DFT results

[HSE06] Co(N₂H₅)₂(SO₄)₂ (space group P1̄): calculated band gap = 5.0 eV
[r²SCAN+U] La₃CeCu₂O₈ (space group P4mm): spin polarisation of current = -13 %
[r2SCAN] Mg₃Zn₂Ga₄ (space group C2/m): bulk modulus = 62 GPa
[r2SCAN] BaTa₂F₁₂ (space group P1): shear modulus = 7.8 GPa, Young's modulus = 20.6 GPa, Poisson ratio = 0.32, density = 4.86 g/cm³, hydrostatic bulk modulus = 17.4 GPa, universal anisotropy index = 2.3
[r2SCAN] A15 V₃Ge (space group Pm3̄n): net magnetic moment = 0.1 μB per atom
[r2SCAN] CaNb₃S₆ (space group P6₃22): unscreened plasma energy of free electrons = 2.12 eV, least unscreened plasma energy over polarisations = 0.93 eV, lowest plasmon = 0.77 eV, interband onset = 1.96 eV, width of clear window above plasmon = 1.19 eV, sunlight absorbed by an opaque piece = 70 %
[r2SCAN] YAu₆In (space group Pmm2): elastic constant (C44) = 25.6 GPa, elastic constant (C55) = 13.4 GPa, elastic constant (C66) = 10.8 GPa
[r2SCAN] Y₃CoNi (space group C2/m): electrons per atom (filled shells, Y 4d) = 2.1, band centre from the Fermi level (filled shells, Y 4d) = -1.59 eV, electrons per atom (filled shells, Co 3d) = 7.9, band centre from the Fermi level (filled shells, Co 3d) = -1.87 eV, electrons per atom (filled shells, Ni 3d) = 8.9, band centre from the Fermi level (filled shells, Ni 3d) = -1.86 eV
[r2SCAN] In₂Ga (space group C2/m): electrons per atom (filled shells, Ga 4p) = 1.7, band centre from the Fermi level (filled shells, Ga 4p) = -3.70 eV
[r2SCAN] Co₄Ni₄Ir (space group I4/mmm): mean Bader basin volume (Co) = 10.4 Å³, mean Bader basin volume (Ni) = 10.5 Å³, mean Bader basin volume (Ir) = 16.3 Å³
[r²SCAN+rVV10] MnPS₄ (space group C2/m): elastic constant (C46) = -28.3 GPa
[r²SCAN+rVV10] Cs₂RuCl₅F (space group I4mm): electron mass (in the ab plane) = 28 m_e
[r2SCAN] Ca₃Au₂Ga₉ (space group Immm): permittivity at 633 nm (ε1) = -6.2, permittivity at 633 nm (ε2) = 31
[r2SCAN] La2IrGe2 (space group C2/m): mean Bader basin volume (La) = 23.3 Å³, mean Bader basin volume (Ir) = 25.5 Å³, mean Bader basin volume (Ge) = 23.7 Å³
[r²SCAN+U] monoclinic FePO₄: hole mass (along b) = 5.6 m_e, hole mass (at 24° from the normal to the bc plane) = 11 m_e, hole mass (at 2° from [10−1]) = 19 m_e
[r²SCAN+rVV10 shifted to the HSE06 gap] C₃H₄N₉O₃Rb (space group P1̄): onset of direct absorption at 1 per μm = 3.65 eV, calculated onset above band gap = 0.02 eV, onset of direct absorption at 10 per μm = 5.05 eV, direct absorption at 589 nm = 0.00 per μm, efficiency of an ideal solar cell 0.5 μm thick by direct absorption = 0.6 %
[r²SCAN+rVV10 shifted to the HSE06 gap] CuSn(NH₃)₂(OH)₆ (space group P1̄): onset of direct absorption at 1 per μm = 4.38 eV, calculated onset above band gap = 0.04 eV, onset of direct absorption at 10 per μm = 4.39 eV, direct absorption at 589 nm = 0.00 per μm, efficiency of an ideal solar cell 0.5 μm thick by direct absorption = 0.0 %
[r2SCAN] Cs₂RbK(TeO₃)₂ (space group P3̄m1): electron density of states mass = 2.5 m_e, effective density of conduction states at 300 K = 9.8e+19 per cm³, distance to the next conduction band = 0.71 eV, hole mass = 5.1 m_e, hole density of states mass = 13 m_e, effective density of valence states at 300 K = 1.2e+21 per cm³
[r2SCAN] Au4In2SnBi (space group Fmmm): mean Bader charge (Au) = -0.72 e, mean Bader charge (In) = 0.76 e, mean Bader charge (Sn) = 0.77 e, mean Bader charge (Bi) = 0.61 e
[r2SCAN] ScPdPt₆ (space group P4/mmm): volume = 15 Å³ per atom
[r2SCAN] Ba₂RhPdZn₆ (space group Fm3̄m): nearest neighbours (Rh–Zn) = 2.42 Å, nearest neighbours (Pd–Zn) = 2.46 Å, nearest neighbours (Ba–Zn) = 3.45 Å
[r²SCAN+rVV10] Zn₃PBr₂F (space group Pm): distance to the next valence band = 0.48 eV
[r2SCAN] SrCa₈Mg₂ (space group C2/m): volume = 41 Å³ per atom
[r2SCAN] YAgSiS4 (space group P21/m): nearest neighbours (Si–S) = 2.07 Å, nearest neighbours (Ag–S) = 2.57 Å, nearest neighbours (Y–S) = 2.71 Å
[r2SCAN] PbCu₂F₆ (space group C2/m): electron mass (at 14° from the normal to the ab plane) = 18 m_e, electron mass (along b) = 27 m_e, electron mass (at 14° from a) = 34 m_e
[r2SCAN] Mg₂Rh₃Te (space group P3̄m1): magnetisation = 0.12 T, spin polarisation at Fermi level = 18 %
[r2SCAN] Mg2PdO4 (space group Cmmm): shear modulus = 79.2 GPa, Young's modulus = 196 GPa, Poisson ratio = 0.24, density = 4.80 g/cm³, hydrostatic bulk modulus = 121 GPa, universal anisotropy index = 0.33
[r2SCAN] Y5AgS4 (space group C2/m): plasma frequency = 2.88 eV, rms Fermi velocity = 3.79 ×10⁵ m/s, resistivity times mean free path = 23.8 ×10⁻¹⁶ Ω m², lowest plasma frequency = 2.52 eV, highest plasma frequency = 3.07 eV, resistivity times mean free path along best axis = 21.4 ×10⁻¹⁶ Ω m²
[r2SCAN] ZrCoAl (space group P6̄2m): magnetisation = 0.075 T, spin polarisation at Fermi level = 8 %
[r2SCAN] ZnIn₃ (space group P4/mmm): reflectance (450 nm) = 92 %, reflectance (550 nm) = 92 %, reflectance (633 nm) = 92 %, reflectance (650 nm) = 92 %
[r2SCAN] LiSrTa₂O₆(OH) (space group Ama2): nearest neighbours (O–H) = 0.97 Å, nearest neighbours (Ta–O) = 1.80 Å, nearest neighbours (Li–O) = 1.99 Å, nearest neighbours (Sr–O) = 2.56 Å
[r2SCAN] Ca₂Ir₂Al (space group Immm): permittivity at 633 nm (ε1) = -0.17, permittivity at 633 nm (ε2) = 15